DFT results

Within MACE-MPA-0+D3(BJ) (machine-learned potential), Bi1 C2 O6 Sb1 [R3m, no. 160] (remark: doubtful: the cell and its end members may not have kept one structure) is found to have a mixing enthalpy with respect to R-3m CBiO3 and R-3m CSbO3 of 4.043 meV atom⁻¹.